First-principles data

| formula | system | functional | remark | result |
|---|---|---|---|---|
| chlorine-functionalized SiO$_{2}$(101) in the α-cristobalite phase with 4.9 Cl per nm² | MoOCl4 adsorbed, 1.63 nm² cell, gas at 10 Pa | transition-state theory on HSE06-D3(BJ)//r2SCAN+rVV10 | not checked against measurements | log10 of the equilibrium fractional coverage by the intact molecule at 250 °C, ignoring reactions -7.9 |
| a-HfO$_{2}$ slab with 6.7 surface OH per nm² | reaction [C3H3N2]H* + Hf(NMe2)4 → [C3H3N2]Hf(NMe2)3* + HNMe2 (Hf(NMe2)4 = tetrakis(dimethylamido)hafnium) at a full inhibitor layer of imidazole (bound by imidazole + OH* → C3H3N2* + H2O; 3.3 per nm²), 1.19 nm² cell, gas at 10 Pa | transition-state theory on r2SCAN+rVV10 | not checked against measurements; one patch of a glass that a learned potential made; with estimated vibrations | log10 of the net rate per site in s⁻¹ at 150 °C, ignoring competing reactions 4.1; log10 of the net rate per site in s⁻¹ at 250 °C, ignoring competing reactions 4.0; log10 of the net rate per site in s⁻¹ at 350 °C, ignoring competing reactions 3.2 |
| pristine TiN(100) | reaction MoCl5 → MoCl4* + Cl* at a full inhibitor layer of ethanethiol (bound by EtSH → C2H5S* + ½ H2; 5.0 per nm²), less one molecule per cell,, 1.78 nm² cell, gas at 10 Pa | transition-state theory on optB88-vdW//r2SCAN+rVV10 | not checked against measurements; from a constrained structure, not a true saddle; the product can fall back, so it assumes a further step that takes 1 s; with estimated vibrations | log10 of the net rate per site in s⁻¹ at 250 °C, ignoring competing reactions -2.0; log10 of the net rate per site in s⁻¹ at 400 °C, ignoring competing reactions -1.5; log10 of the net rate per site in s⁻¹ at 550 °C, ignoring competing reactions -1.1 |
| clean Cu(111) | reaction [C2H3O2]* + HfCp(OMe)3 → OMe* + [C2H3O2]Hf(C5H5)(OMe)2* (HfCp(OMe)3 = (cyclopentadienyl)trimethoxohafnium) at a full inhibitor layer of acetic acid (bound by AcOH → C2H3O2* + ½ H2; 6.7 per nm²), 1.48 nm² cell | rev-vdW-DF2//r2SCAN+rVV10 | not checked against measurements; a product has no bond to the surface, and might desorb; a surface atom is drawn up, over an unknown barrier | energy change of reaction from isolated reactants to adsorbed products 1.33 eV |
| clean Ru(0001) | reaction [C4H9S]* + HfCl4 → Cl* + [C4H9S]HfCl3 at a full inhibitor layer of butanethiol (bound by BuSH → C4H9S* + ½ H2; 5.7 per nm²), 1.57 nm² cell, gas at 10 Pa | transition-state theory on r2SCAN+rVV10 | not checked against measurements; from a constrained structure, not a true saddle; the top may be a constrained point on the way into the layer; with estimated vibrations | log10 of the frequency factor for reaction of the adsorbed molecule in s⁻¹ at 250 °C 12.4 |
| amorphous Si3N4 with 4.3 F and 4.3 NH per nm² | reaction N-H* + RuCp2 → N-Ru(C5H5)* + CpH (RuCp2 = bis(cyclopentadienyl)ruthenium), 1.16 nm² cell, gas at 10 Pa | transition-state theory on optB88-vdW//r2SCAN+rVV10 | r2SCAN+rVV10 missed its lab check on sticking probabilities; a higher saddle may lie on the way; its edge-sharing tetrahedra may be unusually reactive; one patch of a glass that a learned potential made; the product can fall back, so it assumes a further step that takes 1 s; the slab has a lower form | log10 of the net rate per site in s⁻¹ at 150 °C, ignoring competing reactions -20.5; log10 of the net rate per site in s⁻¹ at 250 °C, ignoring competing reactions -16.0; log10 of the net rate per site in s⁻¹ at 350 °C, ignoring competing reactions -12.7; log10 of the net rate per site in s⁻¹ at 450 °C, ignoring competing reactions -10.5 |
| clean Mo(110) | reaction Mo(PhEt)2 → Mo(PhEt)* + PhEt* (Mo(PhEt)2 = bis(ethylbenzene)molybdenum) at a full inhibitor layer of acetylacetone (enol) (bound by Hacac → C5H7O2* + ½ H2; 3.3 per nm²), less one molecule per cell,, 1.54 nm² cell, gas at 10 Pa | transition-state theory on r2SCAN+rVV10 | not checked against measurements; a by-product's leaving isn't counted; a spectator ligand has slipped on or left its metal; from a constrained structure, not a true saddle; other bonds change too; the top may be a constrained point on the way into the layer; with estimated vibrations | log10 of the net rate per site in s⁻¹ at 150 °C, ignoring competing reactions -24.1; log10 of the net rate per site in s⁻¹ at 250 °C, ignoring competing reactions -20.0; log10 of the net rate per site in s⁻¹ at 350 °C, ignoring competing reactions -17.1 |
| bare amorphous Al2O3 | tricarbonyl(trimethylenemethane)ruthenium adsorbed, 1.11 nm² cell, gas at 10 Pa | transition-state theory on r2SCAN+rVV10 | one patch of a glass that a learned potential made; the adsorbed molecule has a nearly broken bond | log10 of the equilibrium fractional coverage by the intact molecule at 250 °C, ignoring reactions -1.5 |
| H/Si(110) (1 H on each first-layer Si) | GeCl4 adsorbed, 1.25 nm² cell | ωB97M-V//r2SCAN+rVV10 | not checked against measurements | molecular adsorption energy (negative if bound) -0.38 eV |
| clean W(110) | reaction C11H19O2* + H2 → Hthd + H* at a full inhibitor layer of 2,2,6,6-tetramethyl-3,5-heptanedione (enol) (bound by Hthd → C11H19O2* + ½ H2; 1.3 per nm²), 1.48 nm² cell, gas at 10 Pa | transition-state theory on rev-vdW-DF2//r2SCAN+rVV10 | r2SCAN+rVV10 missed its lab check on layers' densities and losses | log10 of the net rate per site in s⁻¹ at 150 °C, ignoring competing reactions -26.8; log10 of the net rate per site in s⁻¹ at 250 °C, ignoring competing reactions -17.8; log10 of the net rate per site in s⁻¹ at 350 °C, ignoring competing reactions -12.3; log10 of the net rate per site in s⁻¹ at 450 °C, ignoring competing reactions -9.2 |
| clean Co(0001) | reaction [C4H9O3P]H* + MoCl5 → [C4H9O3P]MoCl4* + HCl at a full inhibitor layer of butylphosphonic acid (bound by BuPO3H2 → PC4H10O3* + ½ H2; 5.4 per nm²), 1.47 nm² cell | rev-vdW-DF2//r2SCAN+rVV10 | not checked against measurements; from a constrained structure, not a true saddle | transition-state energy relative to the separated reactants 4.46 eV |